Calculated properties

r²SCAN run on GeNi2SbZr2 (space group Fdd2), substitutional hafnium on the zirconium site (Hf_Zr), on 1 of 8 sublattice sites finished: unit cell dimension a = 8.470 Å, b-axis length = 8.477 Å, lattice parameter c = 11.94 Å, average distance from the dopant site to its 10 nearest neighbors = 2.820 Å, ΔV/V (per-atom volumes) = -0.233 %
HSE06 run on Pb3O4 (lead(II,IV) oxide) (space group P42/mbc), substitutional zirconium on the lead site (Zr_Pb) (6-fold site), on 1 of 12 sublattice sites finished: unit cell dimension a = 8.943 Å, lattice parameter c = 6.567 Å, average distance from the dopant site to its 6 nearest neighbors = 2.114 Å, ΔV/V (per-atom volumes) = -0.688 %
r²SCAN run on As3In5NSb (space group R3m) finished: unit cell dimension a = 4.222 Å, lattice parameter c = 52.42 Å, ρ_calc = 5.754 g/cm³, average distance from each atom to its closest neighbor = 2.519 Å, minimum distance between any two atoms = 2.159 Å
r²SCAN run on Hf3CN2 (space group P4/mmm), Pb substituting for Hf (next to 2 C and 4 N), 1 in 24 finished: unit cell dimension a = 3.245 Å, lattice parameter c = 13.81 Å, average distance from the dopant site to its 6 nearest neighbors = 2.450 Å, ΔV/V (per-atom volumes) = 1.939 %
r²SCAN run on BaCaGe2Ni4 (space group P-6m2) finished: unit cell dimension a = 4.093 Å, lattice parameter c = 10.45 Å, ρ_calc = 6.107 g/cm³, average distance from each atom to its closest neighbor = 2.529 Å, minimum distance between any two atoms = 2.386 Å
r²SCAN run on AsIn3P2 (space group P63mc) finished: unit cell dimension a = 4.214 Å, lattice parameter c = 20.78 Å, ρ_calc = 5.003 g/cm³, average distance from each atom to its closest neighbor = 2.574 Å, minimum distance between any two atoms = 2.563 Å
r²SCAN run on Cu2Rh2Zn3 (space group R-3m), substitutional ruthenium on the rhodium site (Ru_Rh), 12.5% Ru substitution finished: unit cell dimension a = 4.153 Å, lattice parameter c = 18.14 Å, average distance from the dopant site to its 14 nearest neighbors = 2.737 Å, ΔV/V (per-atom volumes) = 0.080 %
PBEsol run on Pd3Pt5 (space group R-3m), substitutional nickel on the palladium site (Ni_Pd), on 1 of 12 sublattice sites finished: unit cell dimension a = 5.495 Å, lattice parameter c = 13.50 Å, average distance from the dopant site to its 12 nearest neighbors = 2.716 Å, ΔV/V (per-atom volumes) = -0.664 %
r²SCAN run on Ru4Sc3V (space group P4/mmm), substitutional hafnium on the scandium site (Hf_Sc) (14-fold site), on 1 of 12 sublattice sites finished: unit cell dimension a = 3.126 Å, lattice parameter c = 12.72 Å, average distance from the dopant site to its 14 nearest neighbors = 2.922 Å, ΔV/V (per-atom volumes) = 0.320 %
r²SCAN run on MgScZr (space group P4/nmm) finished: unit cell dimension a = 3.236 Å, lattice parameter c = 13.41 Å, ρ_calc = 3.796 g/cm³, average distance from each atom to its closest neighbor = 3.153 Å, minimum distance between any two atoms = 3.116 Å
HSE06 run on beta-B2CaH8 (space group P42/m) finished: unit cell dimension a = 6.814 Å, lattice parameter c = 4.365 Å; vs experimental value: a = 6.947, c = 4.366 Å (β)
r²SCAN run on IrRuY4 (space group C2/c), substitutional gold on the iridium site (Au_Ir), on 1 of 4 sublattice sites finished: unit cell dimension a = 8.992 Å, b-axis length = 13.01 Å, lattice parameter c = 6.365 Å, average distance from the dopant site to its 8 nearest neighbors = 3.063 Å, ΔV/V (per-atom volumes) = 1.366 %